crystal	symmetry	functional	calculated band gap Eg [eV]
LuGaH4F2	No. 139	DFT-r2SCAN	2.60